DFT results

With HSE06, we obtain for BTaO4 [F-43m, #216] a lowest optical phonon at the zone centre (negative if imaginary) of 40.36 cm⁻¹.

With r2SCAN, we obtain for Mg2AgAlS4 [I-42m] a hole mass (harmonic mean over directions) of 1.763 m_e.

With PBEsol, we obtain for MoTi2Sb [P4/mmm, #123] (remark: without LO-TO splitting) a top optical phonon of 284 cm⁻¹.

With r2SCAN, we obtain for MgCd4S2Se3 [R3m] (-3% uniaxial strain along [0001]) a static permittivity of 8.9.

Calculations on Ca3SrGe4 [Cm, #8] (uniaxial strain ∥ [100]: -2%) with OFR2 yield a density of states within about 0.2 eV of the Fermi level of 0.389 states/eV per atom.

With r2SCAN, we obtain for CaH2 [Fm-3m, #225] a bulk modulus of 46 GPa.

With r2SCAN, we obtain for Ba2PdCu [R3m] a volume of 37.1 Å³ per atom.

Calculations on Ta2Ti3CN4 [P3m1] with PBEsol yield a net moment of 0.09 μB per atom.

With PBEsol, we obtain for In2AlGaSe6 [P1] a bulk modulus of 29 GPa.

Calculations on Y2TeSeF2 [C2/m, #12] with LDA (remark: doubtful) yield a mean electron mass of 0.47 electron masses.

Calculations on WMgS4 [P2/c, #13] ((100)-plane biaxial strain: -4.5%) with BLYP yield an energy relative to the unstrained cell of 29.10 meV/atom and a mean in-plane stress, positive in tension of -4.804 GPa.

Calculations on W2Ta2S7Se [P3m1, #156] with r2SCAN+D3(BJ) yield an energy of formation of -1.08 eV per atom.

Calculations on Ga2In2P3As [Cmm2, #35] (in the In2Ga2P3Sb lattice) with r2SCAN yield a calculated band gap of 0.65 eV.

Calculations on LaMnSbO6 [P312] (-3% biaxial strain in the (10-10) plane, other dimensions held) with optB86b-vdW+U yield a net moment of 0.33 μB per atom.

Calculations on YZn4Ag [F-43m] (on the lattice of YPd4Ag) with MS2 yield a density of states within about 0.2 eV of the Fermi level of 0.506 states/eV per atom.

With SevenNet-0 (machine-learned potential), we obtain for Al3CuIrW [P2/m, #10] (remark: doubtful: it relaxed to a cell whose proportions differ from the given one's by over 8%; without LO-TO splitting) a top optical phonon of 373 cm⁻¹.